tetragonal Ba₃Sn₂O₇(100) surface (space group I4/mmm, #139), terminated by Ba₃Sn₂O₇ over Ba₃Sn₂O₇, from the bulk band edges by HSE06 → electron affinity 1.94 eV
In2AsP (space group I-42d), (101) surface, ending in half a plane of As over In, from the bulk band edges by HSE06 → electron affinity 4.02 eV
gallium nitride, vacancy-arsenic pair (v_N–As_N) by r²SCAN → binding energy (positive if they attract) (As_N(0) + v_N(+3) → As_N–v_N(+3)) 0.48 eV, binding energy (positive if they attract) (As_N(0) + v_N(+1) → As_N–v_N(+1)) 0.39 eV, binding energy (positive if they attract) (As_N(0) + v_N(0) → As_N–v_N(0)) 0.80 eV, binding energy (positive if they attract) (As_N(0) + v_N(-1) → As_N–v_N(-1)) 1.18 eV
rhombohedral indium(III) bromide (space group R-3, #148), zirconium-on-indium substitution (Zr_In) by r2SCAN+rVV10 with HSE06 band edges → transition level above valence band (+1/0) 2.96 eV, transition level below conduction band (+1/0) 0.84 eV, transition level above valence band (0/-1) 3.50 eV, transition level below conduction band (0/-1) 0.31 eV
monoclinic CdC₄N₂H₄Cl₂ (space group C2/m, #12), missing cadmium atom (v_Cd) by r2SCAN+rVV10 with HSE06 band edges (remark: further charges may be stable) → transition level above valence band (-1/-2) 1.81 eV, transition level below conduction band (-1/-2) 2.03 eV
huntite-type holmium aluminum borate, silicon-on-boron substitution (Si_B), 9e Wyckoff site, (x, y, z) = (0.44, 0, 0.5) by HSE06 (remark: 4f levels left out) → transition level above valence band (+1/-1) 5.37 eV, transition level below conduction band (+1/-1) 2.16 eV
zircon-type hafnium silicate, nitrogen-fluorine pair (N_O–F_O) by r²SCAN → transition level above valence band (+3/+2) -0.11 eV, transition level above valence band (+2/+1) 0.10 eV, transition level above valence band (+1/0) 1.34 eV
PdU2S4 (space group Fdd2), (111) surface, ending in half a plane of U over S, from the bulk band edges by r²SCAN → electron affinity 4.05 eV